Computed values

CuCNSe (space group P6_3mc) | DFT-r2SCAN (remark: doubtful) | me* 0.54 m_e
Cd2TaN3 (space group Cmc2_1) | DFT-PBEsol | me* 0.55 m_e
Cs2Au2TeSe (space group Amm2), superlattice with 1/1 periodicity | DFT-HSE06 | me* 0.42 m_e
LaGaTe2 (space group Pmn2_1) | TPSS | me* 0.53 m_e
Zn2Cd2S2SeTe (space group P-4), superlattice with 2/2 periodicity | revTPSS | me* 0.11 m_e
Ba2H2O2BrCl (space group P3m1), superlattice with 1/1 periodicity | r2SCAN+D3(BJ) | me* 0.41 m_e
YLuAg2Te4 (space group P-3m1), 1 + 1 superlattice | DFT (LDA) | me* 0.51 m_e
Na2Sr2ZnHgBi2 (space group P-4m2), superlattice with 2/2 periodicity | DFT-HSE06 | me* 0.18 m_e
Gd2VAsO8 (space group I-4m2), superlattice with 1/1 periodicity | DFT-HSE06 | me* 1.78 m_e
ZnCdC2N4 (space group R-3m), 1 + 1 superlattice | rVV10 | me* 0.65 m_e
TlRbLi2TeSe (space group P4mm), superlattice with 1/1 periodicity | DFT-r2SCAN | me* 0.49 m_e
CaMg2Se3 (space group P-3m1) | SCAN | me* 0.41 m_e